Compound, Symmetry, Functional, Rigidity modulus [GPa], Elastic modulus (E) [GPa]
GaFe8Hf3, #160, DFT (r2SCAN), 81, 206
Ga9As8N, #1, DFT (r2SCAN), 50, 124
NiScC2, #129, DFT (r2SCAN), 100, 257
Cu4Mo5O17, P-1, r2SCAN+U, 29, 78